DFT results

We ran r²SCAN+rVV10 on a single Pd adatom on suspended graphene with a tetravacancy made by removing one C atom and its three neighbours, each of its 6 edge atoms terminated by one H (at the first-order saddle point of the penetration path) and found that its nearest-neighbor Pd–H distance is 2.02 angstrom.